First-principles data

DFT (r2SCAN) run on MgIrRhAl (space group F-43m), +3% biaxial strain in the (001) plane, other dimensions held finished: mean nearest-neighbor separation = 2.672 Å, shortest Rh–neighbor distance in the first coordination shell = 2.672 Å, longest Rh bond length in the first coordination shell = 2.672 Å
r²SCAN+rVV10 run on SbInPAs (space group R3m), at 4 GPa finished: average DOS within approximately ±0.2 eV of the Fermi level = 0.200 states/eV per atom, average Fermi velocity = 5.842 10⁵ m/s